Computed values

We ran PBE+D3(BJ) on CaSnO2 (P4mm) and found that its E<sub>f</sub> is -2.06 eV atom⁻¹.
We ran PET-MAD-S 1.6 (machine-learned potential) on ordered GeSe<sub>0.75</sub>Te<sub>0.25</sub> (Pm, No. 6) (remark: doubtful: it includes the strain energy of another functional's geometry) and found that its E<sub>f</sub> is -0.12 eV atom⁻¹.
When ZrO2 (monoclinic, P21/c) is measured, the formation enthalpy is -1100.6 kJ/mol (298 K). We ran DFT-PBEsol on ZrO2 (P3121) (remark: doubtful: it includes the strain energy of another functional's geometry) and found that its E<sub>f</sub> is -3.15 eV atom⁻¹.
When CuCoSeTe (R3m, No. 160) is calculated with DFT-PBE (remark: doubtful: it includes the strain energy of another functional's geometry), the E<sub>f</sub> is 0.17 eV atom⁻¹.
We ran DFT (LDA) on ordered In<sub>0.5</sub>Ga<sub>0.5</sub>Se (I222, No. 23) (remark: doubtful: it includes the strain energy of another functional's geometry) and found that its E<sub>f</sub> is -0.38 eV atom⁻¹.
When Nb6AlSb (Pm-3) is calculated with PBE+D2 (remark: doubtful: it includes the strain energy of another functional's geometry), the E<sub>f</sub> is -0.22 eV atom⁻¹.
We ran DFT-PBEsol on HfSiC<sub>2</sub> (P3m1, No. 156) and found that its E<sub>f</sub> is -0.07 eV atom⁻¹.
We ran DFT-PBE on ordered Sc<sub>0.6</sub>In<sub>0.2</sub>Ga<sub>0.2</sub>N (R3m, No. 160) and found that its E<sub>f</sub> is -1.04 eV atom⁻¹.